AB-type thermal ALD process for Ru on Ru(0001) (A = Ru(MeCp)2, B = O3), doses: 10 Pa for 2 s then 100 Pa for 10 s, with 5 s purges
functional: a mean-field microkinetic model on optB88-vdW//rev-vdW-DF2 (worse than guessing on published processes)
remark: this model missed its lab check; the model has no sink for the precursor's carbon, so any that stays limits growth; self-limited growth
net per-cycle Ru growth at 400 °C: 1.8 atoms/nm²